## Y2C3N6 [C2/m]
HSE06 results
theoretical bandgap energy: 3.59 eV

## rhombohedral Hf$_2$MnCo$_3$ [R$\bar{3}$m]
HSE06 results
theoretical bandgap energy: 0.00 eV